DFT results

[r2SCAN] Ge–Si–Te glass (12 at.% Ge, 30 at.% Si and 58 at.% Te) (remark: a learned potential made the glass): zero-frequency dielectric constant = 11.9
[r2SCAN] Sn0.37In0.31Si0.23Hf0.09Ox glass (remark: a learned potential made the glass): zero-frequency dielectric constant = 12.6
[r2SCAN] La0.59Si0.3Al0.11Ox glass (remark: a learned potential made the glass): zero-frequency dielectric constant = 16.3
[r2SCAN] In–As–Se glass (7 at.% In, 31 at.% As and 62 at.% Se) (remark: a learned potential made the glass): zero-frequency dielectric constant = 14.8
[r2SCAN] Nb0.43Ta0.3Ti0.27Ox glass (remark: a learned potential made the glass): zero-frequency dielectric constant = 22.4
[r2SCAN] Ta0.67La0.33Ox glass (remark: a learned potential made the glass): zero-frequency dielectric constant = 17.8
[r2SCAN] Si-Al-B-O-N glass (cation ratio Si:Al:B = 74:16:10, N/(N+O) = 0.28) (remark: a learned potential made the glass): zero-frequency dielectric constant = 5.43
[r2SCAN] Zr-Al-O-N glass (cation ratio Zr:Al = 89:11, N/(N+O) = 0.12) (remark: a learned potential made the glass): zero-frequency dielectric constant = 23.3